Calculated properties

Calculations on a free pair of neutral rubidium and lanthanum atoms (lowest electronic state found, relative to the separated-atom limit) with scalar-relativistic ωB97M-V (remark: not checked against measurements) yield a potential energy of interaction with the atoms 0.35 Å apart of 8102.5 eV, a potential energy of interaction with the atoms 0.4 Å apart of 5536.5 eV, a potential energy of interaction with the atoms 0.45 Å apart of 3946.2 eV, a potential energy of interaction with the atoms 0.5 Å apart of 2918.3 eV, a potential energy of interaction with the atoms 0.6 Å apart of 1693.0 eV and a potential energy of interaction with the atoms 0.7 Å apart of 997.3 eV.
With scalar-relativistic MP2, we obtain for a free pair of neutral nickel and niobium atoms (lowest electronic state found, relative to the separated-atom limit) (remark: not checked against measurements; less sure, as one determinant describes the pair poorly) a potential energy of interaction with the atoms 0.8 Å apart of 300.9 eV, a potential energy of interaction with the atoms 0.9 Å apart of 174.7 eV and a potential energy of interaction with the atoms 1 Å apart of 103.6 eV.
Calculations on an isolated pair of neutral Rh and W atoms (lowest electronic state found, relative to the separate atoms) with scalar-relativistic Hartree-Fock (remark: not checked against measurements; lacks spin-orbit coupling, which matters here) yield a potential energy of interaction with the atoms 1.8 Å apart of 5.511 eV and a potential energy of interaction with the atoms 2 Å apart of 3.104 eV.
Calculations on a free pair of neutral silicon and titanium atoms (lowest electronic state found, relative to the separated-atom limit) with scalar-relativistic PBE0 (remark: not checked against measurements) yield a potential energy of interaction with the atoms 1.6 Å apart of 3.165 eV, a potential energy of interaction with the atoms 1.8 Å apart of -0.120 eV and a potential energy of interaction with the atoms 2 Å apart of -1.324 eV.
With scalar-relativistic CCSD(T), we obtain for a free pair of neutral niobium and bismuth atoms (lowest electronic state found, relative to the separated-atom limit) (remark: not checked against measurements) a potential energy of interaction with the atoms 0.5 Å apart of 3922.2 eV, a potential energy of interaction with the atoms 0.6 Å apart of 2176.6 eV, a potential energy of interaction with the atoms 0.7 Å apart of 1278.2 eV, a potential energy of interaction with the atoms 0.8 Å apart of 765.6 eV, a potential energy of interaction with the atoms 0.9 Å apart of 471.8 eV and a potential energy of interaction with the atoms 1 Å apart of 301.3 eV.
Calculations on a free pair of neutral indium and iridium atoms (lowest electronic state found, relative to the separated-atom limit) with scalar-relativistic MP2 (remark: not checked against measurements; lacks spin-orbit coupling, which matters here) yield a potential energy of interaction with the atoms 1.1 Å apart of 188.2 eV, a potential energy of interaction with the atoms 1.2 Å apart of 120.9 eV, a potential energy of interaction with the atoms 1.3 Å apart of 77.59 eV, a potential energy of interaction with the atoms 1.4 Å apart of 49.43 eV, a potential energy of interaction with the atoms 1.5 Å apart of 30.81 eV and a potential energy of interaction with the atoms 1.6 Å apart of 18.53 eV.
With scalar-relativistic Hartree-Fock, we obtain for a free pair of neutral chlorine and lead atoms (lowest electronic state found, relative to the separated-atom limit) (remark: not checked against measurements; lacks spin-orbit coupling, which matters here) a potential energy of interaction with the atoms 1 Å apart of 170.6 eV, a potential energy of interaction with the atoms 1.1 Å apart of 114.0 eV, a potential energy of interaction with the atoms 1.2 Å apart of 77.22 eV, a potential energy of interaction with the atoms 1.3 Å apart of 52.25 eV, a potential energy of interaction with the atoms 1.4 Å apart of 34.94 eV and a potential energy of interaction with the atoms 1.5 Å apart of 22.84 eV.
With scalar-relativistic LDA, we obtain for a free pair of neutral cadmium and indium atoms (lowest electronic state found, relative to the separated-atom limit) (remark: not checked against measurements) a potential energy of interaction with the atoms 0.8 Å apart of 652.6 eV, a potential energy of interaction with the atoms 0.9 Å apart of 410.8 eV, a potential energy of interaction with the atoms 1 Å apart of 266.4 eV, a potential energy of interaction with the atoms 1.1 Å apart of 175.0 eV, a potential energy of interaction with the atoms 1.2 Å apart of 114.1 eV and a potential energy of interaction with the atoms 1.3 Å apart of 73.74 eV.
With scalar-relativistic CCSD(T), we obtain for a free pair of neutral molybdenum and tellurium atoms (lowest electronic state found, relative to the separated-atom limit) (remark: not checked against measurements) a potential energy of interaction with the atoms 2.4 Å apart of -2.354 eV.
With scalar-relativistic LDA, we obtain for an isolated pair of neutral He and B atoms (lowest electronic state found, relative to the separate atoms) (remark: not checked against measurements) a potential energy of interaction with the atoms 0.25 Å apart of 215.6 eV, a potential energy of interaction with the atoms 0.3 Å apart of 151.8 eV, a potential energy of interaction with the atoms 0.35 Å apart of 108.9 eV, a potential energy of interaction with the atoms 0.4 Å apart of 78.85 eV, a potential energy of interaction with the atoms 0.45 Å apart of 57.55 eV and a potential energy of interaction with the atoms 0.5 Å apart of 42.29 eV.
With scalar-relativistic r²SCAN, we obtain for an isolated pair of neutral Be and Na atoms (lowest electronic state found, relative to the separate atoms) (remark: not checked against measurements) a potential energy of interaction with the atoms 1.2 Å apart of 8.579 eV, a potential energy of interaction with the atoms 1.3 Å apart of 6.678 eV, a potential energy of interaction with the atoms 1.4 Å apart of 5.255 eV, a potential energy of interaction with the atoms 1.5 Å apart of 4.130 eV, a potential energy of interaction with the atoms 1.6 Å apart of 3.219 eV and a potential energy of interaction with the atoms 1.8 Å apart of 1.875 eV.
With scalar-relativistic r²SCAN, we obtain for a free pair of neutral krypton and tin atoms (lowest electronic state found, relative to the separated-atom limit) (remark: not checked against measurements) a potential energy of interaction with the atoms 2.2 Å apart of 2.395 eV, a potential energy of interaction with the atoms 2.4 Å apart of 1.030 eV, a potential energy of interaction with the atoms 2.6 Å apart of 0.381 eV, a potential energy of interaction with the atoms 2.8 Å apart of 0.087 eV, a potential energy of interaction with the atoms 3 Å apart of -0.034 eV and a potential energy of interaction with the atoms 3.25 Å apart of -0.075 eV.
Calculations on a free pair of neutral bromine and krypton atoms (lowest electronic state found, relative to the separated-atom limit) with scalar-relativistic LDA (remark: not checked against measurements) yield a potential energy of interaction with the atoms 1.3 Å apart of 51.41 eV, a potential energy of interaction with the atoms 1.4 Å apart of 35.14 eV, a potential energy of interaction with the atoms 1.5 Å apart of 24.41 eV, a potential energy of interaction with the atoms 1.6 Å apart of 17.27 eV, a potential energy of interaction with the atoms 1.8 Å apart of 8.235 eV and a potential energy of interaction with the atoms 2 Å apart of 3.662 eV.
Calculations on a free pair of neutral gallium and iridium atoms (lowest electronic state found, relative to the separated-atom limit) with scalar-relativistic CCSD(T) (remark: not checked against measurements; lacks spin-orbit coupling, which matters here; less sure, as one determinant describes the pair poorly) yield a potential energy of interaction with the atoms 2.2 Å apart of -2.807 eV.
Calculations on an isolated pair of neutral Ge and Pd atoms (lowest electronic state found, relative to the separate atoms) with scalar-relativistic MP2 (remark: not checked against measurements) yield a potential energy of interaction with the atoms 1.4 Å apart of 20.73 eV, a potential energy of interaction with the atoms 1.5 Å apart of 11.03 eV, a potential energy of interaction with the atoms 1.6 Å apart of 4.937 eV, a potential energy of interaction with the atoms 1.8 Å apart of -1.108 eV and a potential energy of interaction with the atoms 2 Å apart of -3.015 eV.
Calculations on an isolated pair of neutral Mn and As atoms (lowest electronic state found, relative to the separate atoms) with scalar-relativistic MP2 (remark: not checked against measurements; less sure, as one determinant describes the pair poorly) yield a potential energy of interaction with the atoms 1 Å apart of 105.6 eV, a potential energy of interaction with the atoms 1.1 Å apart of 66.66 eV and a potential energy of interaction with the atoms 1.2 Å apart of 42.88 eV.